Calculated properties

Mg₂ZrSnO₆ [P4/mmm] by HSE06@PBE => calculated band gap 2.32 eV
ZnBiS [Pnma] by LDA => calculated band gap 0.00 eV
BaCaTi₂O₆ [Fm3̄m] by vdW-DF-cx => calculated band gap 1.81 eV
CsPbF3 [Pm-3m], on the lattice of CsCaF3 by PBEsol => calculated band gap 1.45 eV
Re₆IrPd [P6̄m2] by PBE => calculated band gap 0.00 eV
Li₅TaO₅ [C2/m] by HSE06@PBE => calculated band gap 5.60 eV
HfZr₂TiO₈ [Pm] by PBE => calculated band gap 3.25 eV
YCuOS [Pmm2] by PBE (remark: doubtful: so small a gap may close between the k-points) => calculated band gap 0.03 eV